Computed values

Al2 Bi1 La1 O6 in I-42m, no. 121, biaxial ε∥ = +3.6%, (001) plane by SCAN -> theoretical smallest direct gap 2.697 eV
Al2 Co1 Ru1 in P4/mmm, no. 123 by DFT-LDA -> lowest optical phonon at the zone centre (negative if imaginary) 185.1 cm⁻¹